Calculated properties

Compound	Symmetry	Functional	Energy of formation [eV/atom]	experimental value
lawrencite (FeCl2)	R-3m	PET-OMATPES (a learned potential that was trained on r2SCAN), at its own relaxed structure and not DFT's	-1.08	formation enthalpy = -341.8 kJ/mol, or -1.181 eV/atom (lawrencite, 298 K)
B20 ReSi	-	optB88-vdW	-0.17	formation enthalpy = -42.6 kJ/mol (298 K)